With r2SCAN+rVV10, we obtain for monolayer α-In2Se3-type Ga2SeTe2 whose planes run Se, Ga, Te, Ga, Te from the bottom (the polar form is the one with its fourfold metal below, in a form with one fourfold metal, as in the polar form, but sheared, on its own relaxed lattice) (remark: not checked against measurements; rough, as the gap is nearly or fully closed; the gap closes away from the polar form, so it's sensitive to the k-mesh; the polar form is unstable) an energy relative to the polar form of -12.53 meV per 5-atom cell. With DFT-LDA, we obtain for α-In2Se3-type monolayer In2Se2Te (Se-In-Te-In-Se, bottom to top) (in a form with sixfold metals and the middle anion centred (AbCaB), on its own relaxed lattice) (remark: not checked against measurements; rough, as the gap is nearly or fully closed; the gap closes away from the polar form, so it's sensitive to the k-mesh) an energy relative to the polar form of -108.26 meV per 5-atom cell. Calculations on α-In2Se3-type monolayer In2S2Se (S-In-S-In-Se, bottom to top) (the polar form is the one with its fourfold metal below, in a form with sixfold metals and the middle anion off-centre, on its own relaxed lattice) with GGA-PBEsol (remark: not checked against measurements) yield an energy relative to the polar form of -16.09 meV per 5-atom cell. Calculations on 2D α-In2Se3-like AlInS2Se with the bottom-to-top atomic sequence S-Al-Se-In-S (the polar form is the one with its fourfold metal below, in a form with sixfold metals and the middle anion centred (AbCaB), on the polar form's lattice) with GGA-PBEsol (remark: not checked against measurements) yield an energy relative to the polar form of -21.92 meV per 5-atom cell. Calculations on 2D α-In2Se3-like AlInSeTe2 with the bottom-to-top atomic sequence Te-Al-Se-In-Te (the polar form is the one with its fourfold metal below, in a form with sixfold metals and the middle anion centred (AbCaB), on its own relaxed lattice) with GGA-PBEsol (remark: not checked against measurements; the gap closes away from the polar form, so it's sensitive to the k-mesh) yield an energy relative to the polar form of 277.71 meV per 5-atom cell. With DFT-LDA, we obtain for monolayer α-In2Se3-type In2SeTe2 whose planes run Se, In, Te, In, Te from the bottom (the polar form is the one with its fourfold metal below, in a form with sixfold metals and the middle anion off-centre, on the polar form's lattice) (remark: not checked against measurements; rough, as the gap is nearly or fully closed; the gap closes away from the polar form, so it's sensitive to the k-mesh) an energy relative to the polar form of -41.01 meV per 5-atom cell. With GGA-PBEsol, we obtain for 2D α-In2Se3-like AlGaSSe2 with the bottom-to-top atomic sequence Se-Al-S-Ga-Se (the polar form is the one with its fourfold metal below, in a form with sixfold metals and the middle anion off-centre, on its own relaxed lattice) (remark: not checked against measurements) an energy relative to the polar form of -34.16 meV per 5-atom cell. Calculations on an α-In2Se3-type monolayer of Ga2S2Se (S-Ga-Se-Ga-S from the bottom) (in a form with both metals fourfold, on its own relaxed lattice) with r2SCAN+rVV10 (remark: not checked against measurements) yield an energy relative to the polar form of 62.14 meV per 5-atom cell. With r²SCAN, we obtain for a Ga2S3 monolayer (α-In2Se3 prototype) (at +4% biaxial strain, in a form with both metals fourfold, on the polar form's lattice) (remark: not checked against measurements) an energy relative to the polar form of -13.82 meV per 5-atom cell. With DFT-LDA, we obtain for α-In2Se3-type monolayer Al2S2Se (S-Al-S-Al-Se, bottom to top) (the polar form is the one with its fourfold metal below, in a form with sixfold metals and the middle anion off-centre, on the polar form's lattice) (remark: not checked against measurements) an energy relative to the polar form of 84.27 meV per 5-atom cell. With r²SCAN, we obtain for an α-In2Se3-type monolayer of Ga2Se2Te (Se-Ga-Se-Ga-Te from the bottom) (the polar form is the one with its fourfold metal below, in a form with one fourfold metal, as in the polar form, but sheared, on its own relaxed lattice) (remark: not checked against measurements; the gap closes away from the polar form, so it's sensitive to the k-mesh) an energy relative to the polar form of -1.04 meV per 5-atom cell. Calculations on an Al2Se3 monolayer (α-In2Se3 prototype) (in a form with sixfold metals and the middle anion centred (AbCaB), on the polar form's lattice) with GGA-PBEsol (remark: not checked against measurements) yield an energy relative to the polar form of 119.89 meV per 5-atom cell.